- EuIrP (space group P213): DFT-r2SCAN average volume per atom 20.4 Å^3/atom
- AlOF (aluminum oxyfluoride) (space group Pmn21): DFT-r2SCAN formation enthalpy -3.47 eV atom⁻¹
- BaPdHg (space group P63/mmc), (10-12) surface: DFT-r2SCAN work function φ 2.51 eV
- ordered Sn0.5Ge0.5S (space group P21/m): DFT-HSE06 theoretical smallest direct band-gap energy E_g,dir 1.37 eV